First-principles data

* Fe2Be3B (#166): DFT-r2SCAN D_calc 5.12 g/cm^3, energy relative to the most stable decomposition products 13 meV/atom, cohesive energy (E_coh) 4.72 eV atom⁻¹, N(E_F) 0.27 per eV per atom
* Na4Au3Ga (#140): DFT-r2SCAN D_calc 7.17 g/cm^3, energy relative to the most stable decomposition products 15 meV/atom, cohesive energy (E_coh) 2.51 eV atom⁻¹, N(E_F) 0.24 per eV per atom
* MoSi2-type Zr2Pd (I4/mmm): DFT-r2SCAN D_calc 7.98 g/cm^3, energy relative to the most stable decomposition products -34 meV/atom, cohesive energy (E_coh) 5.64 eV atom⁻¹, N(E_F) 0.61 per eV per atom [experiment: Zr2Pd (amorphous): density = 7.85 g/cm³ (melt-spun metallic glass, nominal composition)]
* Cu3Au-type PtCu3: DFT-r2SCAN D_calc 12.81 g/cm^3, energy relative to the most stable decomposition products -21 meV/atom, cohesive energy (E_coh) 4.50 eV atom⁻¹, N(E_F) 0.39 per eV per atom
* HfZr3N4 (#164): revTPSS D_calc 8.85 g/cm^3, N(E_F) 0.10 per eV per atom
* HfW (#221): DFT-r2SCAN D_calc 16.45 g/cm^3, energy relative to the most stable decomposition products 369 meV/atom, cohesive energy (E_coh) 6.92 eV atom⁻¹, N(E_F) 1.53 per eV per atom
* C49 HfSi2 (#63): r2SCAN+rVV10 D_calc 8.08 g/cm^3, energy relative to the most stable decomposition products -2 meV/atom, cohesive energy (E_coh) 6.03 eV atom⁻¹, N(E_F) 0.20 per eV per atom [experiment: density = 7.98 g/cm³ (theoretical density)]
* Ni2CuB (#12): DFT-r2SCAN D_calc 8.38 g/cm^3, energy relative to the most stable decomposition products 43 meV/atom, cohesive energy (E_coh) 5.02 eV atom⁻¹, N(E_F) 0.40 per eV per atom
* Ge(OH)Br (#2): r2SCAN+rVV10 D_calc 3.98 g/cm^3, energy relative to the most stable decomposition products 47 meV/atom, cohesive energy (E_coh) 3.61 eV atom⁻¹
* Pr2SiO4(CN2) (P-1): DFT-r2SCAN D_calc 5.04 g/cm^3, energy relative to the most stable decomposition products -27 meV/atom
* CaAg (Cmcm): optB86b-vdW D_calc 4.72 g/cm^3, energy relative to the most stable decomposition products -30 meV/atom, N(E_F) 0.68 per eV per atom
* Cs2HgI4 (#11): r2SCAN+rVV10 D_calc 4.90 g/cm^3, energy relative to the most stable decomposition products -5 meV/atom, cohesive energy (E_coh) 2.36 eV atom⁻¹
* ErBiCl6 (#38): r2SCAN+rVV10 D_calc 5.09 g/cm^3, energy relative to the most stable decomposition products 5 meV/atom
* SrBiMnFeO6 (R3): r2SCAN+U D_calc 7.15 g/cm^3, energy relative to the most stable decomposition products 8 meV/atom
* CaAu2O4 (#141): r2SCAN+U D_calc 6.99 g/cm^3, energy relative to the most stable decomposition products 201 meV/atom
* CaLa2Te4 (#122): r2SCAN+rVV10 D_calc 6.13 g/cm^3, energy relative to the most stable decomposition products 19 meV/atom, cohesive energy (E_coh) 4.83 eV atom⁻¹